DFT results

[transition-state theory on r²SCAN+rVV10] bare Ru(0001) surface, CF3COOH adsorbed, surface cell area 1.01 nm², p = 10 Pa: base-10 logarithm of the equilibrium fractional coverage of the intact adsorbate at 250 °C, without reactions = -0.9
[r²SCAN on r²SCAN+rVV10 geometries] slab model of the tetragonal Hf0.5Zr0.5O2 (101) surface (P42/nmc, free-standing, 6 cation layers), indexed on a 3.6 × 3.6 × 5.2 Å cell, Hf and Zr in alternate planes, bare, doped with 1 Si for Hf per 45 Å² cell, dopants in the outermost cation layer (remark: the same calculation in r2SCAN+rVV10 missed its lab check; the doped film is only metastable): segregation energy, E(Si at this site) − E(Si at slab center) = -0.095 eV per Si
[HSE06-D3(BJ)//r²SCAN+rVV10] otherwise H-covered 4H-SiC(0001) with bilayer steps, reaction CH3* + H* → CH2* + H2(g) (elimination from an adsorbed fragment; the group's H leaves with the other site's H) at an atom of a step's edge and the lower terrace's nearest (C-CH3 and Si-H), 2.62 nm² cell (remark: not checked against measurements): reaction barrier = 3.49 eV, E_a,rev (from adsorbed products) = 1.41 eV
[r²SCAN+rVV10] wurtzite AlN with Y on 16.7% of the cation sites, (0001) film at -3% biaxial strain, one quasi-random Al40Y8N48 cell: theoretical density = 3.873 g cm⁻³, effective IR-active phonon frequency for E ⊥ c = 624 1/cm, effective polar phonon frequency along the c axis = 563 1/cm
[r²SCAN+rVV10] 3-hexyne adsorbed on amorphous SiO2 with 4.1 OH per nm², coverage 0.69 per nm², intact (remark: this method missed its lab check; one small patch, and a learned potential made the glass; the surface is metastable, as it has a lower form): energy of adsorption, negative when adsorption is favorable = -0.88 eV
[HSE06 hybrid DFT] hexagonal La2O3 [P-3m1], Al on La's site next to interstitial H, in its lowest form at each charge (remark: not checked against measurements): ΔV_rel (q = -1, E_F = E_V) = -0.1 Å3, relaxation volume of the defect with charge -1, electron chemical potential at the CBM = -0.9 Å3, change in formation energy per unit tensile biaxial strain in the (001) plane for charge state -1 with the Fermi level at the valence band maximum = 135 meV/%, minimum ∂E_form/∂ε over orientations, uniaxial tension along [100] with lateral relaxation, charge state -1, Fermi level at E_v = -2 meV/%, maximum strain derivative of the defect formation energy over orientations, uniaxial tension along [100], charge state -1, Fermi level at the VBM = 35 meV/%
[ωB97M-V//ωB97X-D3(BJ)] Zn(NSi2H6) + Cl⁺ + 2e⁻ channel in the electron ionization of gas-phase ZnCl(NSi2H6) (remark: not checked against measurements): thermochemical threshold E_th(0 K) = 17.52 eV
[HSE06 on r²SCAN geometries] Si (Fd-3m) with Bi on 1.56% of the Si sites (7.7×10²⁰ cm⁻³), periodic array of neutral dopants, at the undoped r2SCAN lattice, no spin-orbit coupling (remark: this method missed its lab check): rigid-band electron optical effective mass of the undoped host at equal carrier density = 0.353 m_0, unscreened Drude plasma frequency of the pure host with equivalent rigid-band electron doping = 1.74 eV
[r²SCAN+rVV10] hydrogenated amorphous carbon (a-C:H, 36 at.% H, C96H54 cell), one CH4 molecule, guest at the transition state in a single cell's bottleneck, centred 1.52 Å from the closest atom of the undisturbed network, shortest nonbonded contact H···H = 1.38 Å (remark: the glass is a bond-switching model): QTAIM charge of the molecule = -0.02 e, largest bond distance within the molecule = 1.083 angstrom, max. atomic displ. (host atoms) = 0.85 angstrom, deformation energy of the glass = 0.97 eV
[r2SCAN meta-GGA] InGaZnO4 in the amorphous phase, Ga atom (bonded to 4 O; 3.24 Å from the defect) at an O vacancy holding one H (charge -1; as H on metal; the missing O was bonded to 2 Ga and 1 Zn; nearest metals Zn at 1.6 Å, Ga at 1.8 Å, Ga at 1.9 Å, Zn at 3.2 Å and In at 3.3 Å) (remark: not checked against measurements; a learned potential made the glass; it may ionize in a larger cell; metals trap two of the electrons, and in HSE06 such forms are almost never as stable as charge +1; without the cell's charged background, about 0.2 eV higher per unit of positive charge; with the core hole its sign may differ): initial-state ΔBE(Ga 1s) vs. the Ga mean in the defect-free film = -0.28 eV, initial-state contribution to the Ga 1s binding energy shift, referenced to the same atom with no defect present = 0.01 eV
[optB88-vdW//rev-vdW-DF2] WOI4 on tetragonal WSi2(112) with Si termination (remark: the same calculation in rev-vdW-DF2 missed its lab check; the surface itself rearranges; some starts fell apart, so it may be short-lived): E_ad (negative = bound) = -3.64 eV, formation energy referenced to solid W and gas-phase HI, H2O and H2 = -5.17 eV
[B2GP-PLYP-D3(BJ)//ωB97X-D3(BJ)] gaseous GaF3, name: gallium trifluoride (remark: not checked against measurements): adiabatic IE = 14.05 eV, EA_v = 0.65 eV, adiabatic electron affinity = 1.81 eV, VDE of the anion = 3.19 eV
[r2SCAN meta-GGA] La-doped m-ZrO2 (P21/c), 6.25 cat% La, with 1.56% compensating O vacancies, in-plane cell vectors of the polar phase's (001) plane scaled by -2% biaxial strain, own orientation of lowest energy, one special quasi-random Zr30La2O63 cell (remark: not checked against measurements): mean static relative permittivity at constant strain = 20.1, clamped static out-of-plane κ for the long axis along the film normal and the 2-fold axis in the film plane = 17.4, one third of the trace of the optical dielectric tensor = 4.87, ε_min^S (static, smallest principal value) = 17.1, intermediate principal static dielectric constant at constant strain = 21.2, ε_max^S (static, largest principal value) = 21.9
[r²SCAN+rVV10] monoclinic (P21/c) ZrO2 with Ce on 12.5% of the cation sites, with the dopants clustered on neighbouring sites, stress-free, Zr28Ce4O64 cell: mean static relative permittivity at constant strain = 21.6, ε_min^S (static, smallest principal value) = 18.1, intermediate principal static dielectric constant at constant strain = 22.4, ε_max^S (static, largest principal value) = 24.3
[r²SCAN + T-matrix and Boltzmann transport] wurtzite GaN [P63mc], B on Ga's site, neutral, 1e20 defects/cm³, averaged over directions (remark: this method missed its lab check): lattice thermal conductivity at 300 K with defect scattering from the mass difference only = 165 W/mK, lattice thermal conductivity at 300 K with defect scattering from force-constant changes only = 174 W/mK
[DLPNO-CCSD(T)/CBS//B3LYP-D4 plus ωB97M-V/SMD solvation] reaction HF + Si2H6 → SiH3F + SiH4 in aqueous solution, un-ionized molecules at 1 M in pure water, without explicit solvation (remark: checked against only a few measurements; the continuum hydrates HF too weakly): Gibbs free energy change for the reaction at 25 °C = -111.1 kJ/mol
[harmonic transition-state theory on optB88-vdW//rev-vdW-DF2] Mo(CO)2(NO)(ads) → Mo(CO)2(ads) + NO(ads) on Mo(321) (remark: the same calculation in rev-vdW-DF2 missed its lab check on barriers; the saddle has no imaginary mode on a rigid slab): 200 °C forward rate constant, log10(k/s⁻¹) = 5.3, 300 °C forward rate constant, log10(k/s⁻¹) = 6.6, 400 °C forward rate constant, log10(k/s⁻¹) = 7.5, log10 of the reverse rate constant in s⁻¹ at 300 °C, per site at unit coverages = 6.7
[DFT (PBEsol)] Si vacancy on Rh-terminated Pnma Rh2Si(100), unreconstructed surface, lowest-energy termination (remark: the same calculation in r2SCAN missed its lab check on pure metals' adatoms): migration barrier along [010] = 1.66 eV, diffusion activation energy parallel to [010], including the defect formation energy, for the stoichiometric crystal at 300 °C = 2.43 eV, diffusion barrier E_m perpendicular to [010] = 2.39 eV, E_f + E_m, diffusion ⊥ [010], stoichiometric, 300 °C = 3.16 eV
[r²SCAN ΔSCF on r²SCAN+rVV10 geometries] bare C54-TiSi2(001), Pt atom (bonded to 4 C, and to 2 Si of the surface) of intact adsorbed Pt(MeCp)Me3, coverage 0.64 per nm² (remark: not checked against measurements; the thin slab distorts; the surface is metastable, as it has a lower form; partly dissociated, with a bond stretched by over 18%; at best metastable, as a reacted form is lower; less sure for a transition metal in a compound): core-level Pt 4f7/2 binding-energy shift (relative to Pt bonded to 8 C in gaseous Pt(MeCp)Me3, after adding the adsorbate-free surface's work function) = -2.06 eV, initial-state part of the Pt 4f7/2 shift (relative to Pt bonded to 8 C in gaseous Pt(MeCp)Me3, after adding the adsorbate-free surface's work function) = 0.59 eV, final-state (screening) part of the Pt 4f7/2 shift (relative to Pt bonded to 8 C in gaseous Pt(MeCp)Me3, after adding the adsorbate-free surface's work function) = -2.65 eV
[DD-PBE0 on HSE06 geometries] Si, substitutional Mn, charge -1, spin 2, about Cs symmetry, nucleus: Si with 4 Si at 2.32 to 2.36 Å, 3.92 Å from the atom with the most spin, mean of 2 alike (remark: may be spin-contaminated; the isotropic part lacks core polarization): Si-29 contact hyperfine constant = -5.51 MHz, A_dip(²⁹Si) (A∥ = A_iso + 2A_dip) = -0.61 MHz
[harmonic transition-state theory on RPBE//rev-vdW-DF2] bond scission of adsorbed SiH2 that gives SiH* and H* on iridium (111) (remark: no saddle was found on the path): log10 of the reverse rate constant in s⁻¹ at 300 °C, per site at unit coverages = 6.1
[r2SCAN meta-GGA] wurtzite AlN co-doped with Be (8.33% of cation sites) and Zr (8.33% of cation sites), fully relaxed, single Al40Be4Zr4N48 SQS: ε_⊥(0) relative to c at fixed strain = 9.07, clamped static relative permittivity along the c axis = 13.48
[optB86b-vdW on r²SCAN geometries] Ta2N [P-31m, trigonal], Co diffusion via vacancies, substitutional on the Ta site, paired with V_Ta (remark: not checked against measurements; a lower path may be missing; activation energies built on it missed their lab check): migration energy in the (001) plane = 3.07 eV, E_m (3D), upper bound = 3.12 eV, energy of the highest solute–vacancy exchange transition state above the lowest-energy solute–vacancy pair = 1.76 eV
[HSE06 hybrid DFT] Si vacancy near the interface of HfO2/SiO2 on Si0.75Ge0.25(001) strained to Si, 7.3 Å into the Si0.75Ge0.25 from interface 1, the upper (001) face of Si0.75Ge0.25 against SiO2, at a site bonded to 2 Ge + 2 Si (remark: one site in one model; a metastable level; not converged with the cell's size; this method missed its lab check): ε_vert(-1→-2) − E_VBM(Si0.75Ge0.25) = 0.79 eV, structural relaxation energy after vertical charging, q = -1 to q = -2 = 0.07 eV, ε_vert(-2→-1) − E_VBM(Si0.75Ge0.25) = 0.56 eV, structural relaxation energy after vertical charging, q = -2 to q = -1 = 0.16 eV, ΔQ between the relaxed geometries of charge states -1 and -2 = 2.2 amu^½ Å